When HfO12Sn3Zn4 (space group P-1) is calculated with r2SCAN+D3(BJ), the m_e* is 0.25 m₀. We ran r²SCAN on InPdSn (space group Ima2) and found that its mean atomic volume is 20.5 A^3/atom. When IrSnTe (space group P21/c) is calculated with r2SCAN+SOC, the calculated energy gap is 0.21 eV. We ran WC on C7Ge5Ti2 (space group R3m) (-1.2% (0001) biaxial strain) and found that its calculated energy gap is 0.68 eV.